Computed values

Calculations on the (310) face of yttrium oxysulfate (Y₂O₂(SO₄)) [C2/c] (terminated by O over 4 O) with DFT-r2SCAN yield a vertical relaxation of surface oxygen (negative towards the centre of the slab) of -0.05 Å.
With DFT-r2SCAN, we obtain for a CrWN₂(100) slab [Amm2] (terminated by a half layer of N over W and, on the other side, terminated by a half layer of N over Cr) an averaged surface energy E_surf of 2.74 J/m² and a mean tensile surface stress τ (in-plane average) of 3.4 N/m.
Calculations on CaNb₂O₄ [Pbcm] with DFT-r2SCAN yield an energy above the convex hull of 0.0 meV/atom, a cohesive energy E_c of 6.69 eV atom⁻¹ and a mass density of 5.47 g/cm^3.
Calculations on N-site S complexed with N-site O in c-boron nitride with DFT-r2SCAN yield a minimum energy found with respect to the nearest pair for charge +2 and defect–defect distance 3.61 Å of -0.19 eV.